compound & case & method & remark & result \\
\hline
amorphous In-Ga-O with In:Ga = 2:1 & O atom (bonded to 2 In and 1 Ga at 1.83 to 2.33 Å), melt-quench model no. 7, without defects & r²SCAN & such values missed their lab check; a learned potential made the glass & ¹⁷O NMR quadrupolar coupling parameter C_Q -3.21 MHz; quadrupolar asymmetry parameter η_Q 0.68 \\
amorphous In-Ga-O with In:Ga = 1:2 & O atom (bonded to 1 In and 2 Ga; 2.70 Å from the defect) at an O vacancy with two H 3.5 and 4.1 Å away (charge 0; as two H on metals; the missing O was bonded to 1 In and 2 Ga; the metals nearest to the vacant site are Ga at 2.0 Å, In at 2.0 Å, Ga at 2.3 Å, In at 3.0 Å and In at 3.5 Å) & r²SCAN & such values missed their lab check; a learned potential made the glass & ¹⁷O NMR quadrupolar coupling parameter C_Q 6.66 MHz; quadrupolar asymmetry parameter η_Q 0.29 \\
amorphous In-Ga-Zn-O (In:Ga:Zn = 2:3:1) & O atom (bonded to 1 In and 2 Ga; 2.73 Å from the defect) at an O vacancy (charge 0; the missing O was bonded to 3 In and 1 Ga; nearest metals In at 1.7 Å, In at 2.3 Å, Ga at 2.5 Å, Ga at 2.8 Å and In at 2.8 Å) & LAK on r²SCAN geometries & such values missed their lab check; a learned potential made the glass & ¹⁷O NMR quadrupolar coupling parameter C_Q 5.08 MHz \\
amorphous In-Zn-O with In:Zn = 1:2 & O atom (bonded to 3 In and 1 Zn; 3.27 Å from the defect) at interstitial H (charge -1; as a hydroxyl; nearest metals Zn at 2.3 Å, Zn at 2.5 Å, In at 2.6 Å, In at 2.6 Å and In at 2.8 Å) & r²SCAN & such values missed their lab check; a learned potential made the glass; it may ionize in a larger cell; metals trap two of the electrons, and in HSE06 such forms are almost never as stable as charge +1; includes a lasting rearrangement of the glass & ¹⁷O NMR quadrupolar coupling parameter C_Q -0.74 MHz; quadrupolar asymmetry parameter η_Q 0.84 \\
amorphous In-Ga-Zn-O (In:Ga:Zn = 1:2:1) & O atom (bonded to 2 Ga and 1 Zn; 3.06 Å from the defect) at an O vacancy (charge 0; the missing O was bonded to 2 Ga and 1 Zn; nearest metals Zn at 1.6 Å, Ga at 1.7 Å, Ga at 2.3 Å, Ga at 2.8 Å and Zn at 3.7 Å) & LAK on r²SCAN geometries & such values missed their lab check; a learned potential made the glass & ¹⁷O NMR quadrupolar coupling parameter C_Q 5.37 MHz \\
amorphous InGaZnO4 (cooled at 3 K/ps) & O atom (of a hydroxyl; neighbours Ga at 1.90 Å (which has 4 O), Zn at 2.03 Å (4 O), Zn at 2.15 Å (5 O); H at 1.022 Å; 1.02 Å from the defect) at interstitial H (charge -1; as a hydroxyl; nearest metals Ga at 2.3 Å, Zn at 2.4 Å, Zn at 2.5 Å, Zn at 2.6 Å and In at 2.6 Å) & r²SCAN & such values missed their lab check; a learned potential made the glass; it may ionize in a larger cell; metals trap two of the electrons, and in HSE06 such forms are almost never as stable as charge +1; the sign means little, as η is near 1 & ¹⁷O NMR quadrupolar coupling parameter C_Q 3.85 MHz; quadrupolar asymmetry parameter η_Q 0.91 \\
amorphous Ga-Zn oxide (Ga:Zn = 2:1) & O atom (bonded to 2 Ga and 1 Zn at 1.84 to 1.97 Å) (the lower in coupling of 2 such), defect-free, quenched sample 6 & r²SCAN & such values missed their lab check; a learned potential made the glass & ¹⁷O NMR quadrupolar coupling parameter C_Q 5.11 MHz; quadrupolar asymmetry parameter η_Q 0.34 \\
amorphous In-Zn-O with In:Zn = 1:1 & O atom (bonded to 4 In; 3.99 Å from the defect) at interstitial H (charge -1; as a hydroxyl; nearest metals Zn at 2.5 Å, Zn at 2.5 Å, In at 2.6 Å, In at 2.9 Å and In at 3.1 Å) & r²SCAN & such values missed their lab check; a learned potential made the glass; it may ionize in a larger cell; metals trap two of the electrons, and in HSE06 such forms are almost never as stable as charge +1; includes a lasting rearrangement of the glass; the sign means little, as η is near 1 & ¹⁷O NMR quadrupolar coupling parameter C_Q -3.19 MHz; quadrupolar asymmetry parameter η_Q 0.90 \\
amorphous Ga-Zn-O with Ga:Zn = 5:1 & O atom (bonded to 3 Ga; 2.87 Å from the defect) (the lower in coupling of 2 such) at an O vacancy holding one H (charge +1; as H on metal; the missing O was bonded to 3 Ga and 1 Zn; nearest metals Ga at 1.7 Å, Ga at 2.1 Å, Ga at 2.3 Å, Zn at 2.8 Å and Ga at 3.5 Å) & HSE06 on r²SCAN geometries & such values missed their lab check; a learned potential made the glass & ¹⁷O NMR quadrupolar coupling parameter C_Q 5.66 MHz \\
amorphous In-Zn-O with In:Zn = 2:1 & O atom (bonded to 3 In; to 4 In without the defect; 2.44 Å from the defect) at interstitial H (charge -1; as a hydroxyl; nearest metals In at 2.4 Å, In at 2.5 Å, In at 2.6 Å, Zn at 2.6 Å and In at 2.9 Å) & HSE06 on r²SCAN geometries & such values missed their lab check; a learned potential made the glass; the structure isn't a minimum in HSE06; it may ionize in a larger cell; metals trap two of the electrons, and in HSE06 such forms are almost never as stable as charge +1; includes a lasting rearrangement of the glass & ¹⁷O NMR quadrupolar coupling parameter C_Q 4.87 MHz \\
amorphous Ga-Zn oxide (Ga:Zn = 1:1) & O atom (bonded to 1 Ga and 2 Zn; to 1 Ga and 3 Zn without the defect; 2.62 Å from the defect) at an O vacancy (charge +2; the missing O was bonded to 4 Zn; nearest metals Zn at 2.3 Å, Zn at 2.5 Å, Zn at 2.7 Å, Zn at 2.7 Å and Ga at 3.3 Å) & r²SCAN & such values missed their lab check; a learned potential made the glass & ¹⁷O NMR quadrupolar coupling parameter C_Q 4.16 MHz; quadrupolar asymmetry parameter η_Q 0.62 \\
amorphous In-Ga-Zn oxide (In:Ga:Zn = 1:3:6) & O atom (bonded to 1 Ga and 3 Zn; 2.77 Å from the defect) at an O vacancy holding two H (charge 0; as two H on metals; the missing O was bonded to 2 Ga and 1 Zn; nearest metals Ga at 1.8 Å, Ga at 1.9 Å, Zn at 2.5 Å, Ga at 2.6 Å and Zn at 3.2 Å) & LAK on r²SCAN geometries & such values missed their lab check; a learned potential made the glass; the sign means little, as η is near 1 & ¹⁷O NMR quadrupolar coupling parameter C_Q 3.41 MHz \\
amorphous Ga-Zn oxide (Ga:Zn = 1:2) & O atom (bonded to 1 Ga and 3 Zn; 3.48 Å from the defect) at an O vacancy holding two H (charge 0; as two H on metals; the missing O was bonded to 1 Ga and 3 Zn; nearest metals Zn at 2.0 Å, Ga at 2.2 Å, Zn at 2.3 Å, Zn at 2.3 Å and Ga at 3.3 Å) & LAK on r²SCAN geometries & such values missed their lab check; a learned potential made the glass & ¹⁷O NMR quadrupolar coupling parameter C_Q 3.24 MHz \\
amorphous In-Ga oxide (In:Ga = 1:5) & O atom (bonded to 3 Ga; 3.09 Å from the defect) at an O vacancy (charge 0; the missing O was bonded to 4 Ga; nearest metals Ga at 1.9 Å, Ga at 1.9 Å, Ga at 2.4 Å, Ga at 2.8 Å and Ga at 3.1 Å) & HSE06 on r²SCAN geometries & such values missed their lab check; a learned potential made the glass; includes a lasting rearrangement of the glass & ¹⁷O NMR quadrupolar coupling parameter C_Q 5.63 MHz \\
amorphous In-Ga-Zn-O (In:Ga:Zn = 1:4:1) & O atom (bonded to 2 In and 1 Ga at 1.84 to 2.10 Å), melt-quench model no. 3, without defects & r²SCAN & such values missed their lab check; a learned potential made the glass & ¹⁷O NMR quadrupolar coupling parameter C_Q 4.95 MHz; quadrupolar asymmetry parameter η_Q 0.71 \\
amorphous In-Ga-Zn-O (In:Ga:Zn = 3:1:1) & O atom (bonded to 3 In and 1 Ga; 3.56 Å from the defect) at interstitial H (charge +1; as a hydroxyl; nearest metals Ga at 2.4 Å, In at 2.6 Å, Ga at 2.6 Å, In at 2.9 Å and In at 2.9 Å) & r²SCAN & such values missed their lab check; a learned potential made the glass & ¹⁷O NMR quadrupolar coupling parameter C_Q 3.89 MHz; quadrupolar asymmetry parameter η_Q 0.49 \\